DFT results

Crystal & Symmetry & Method & Remark & WO3–WS3 mixing energy (P6/mmm endmembers as reference) [meV per atom] \\
\hline
W3S7O2 & Cmmm, no. 65 & vdW-DF2 & doubtful: it includes the strain energy of another functional's geometry & 187.7 \\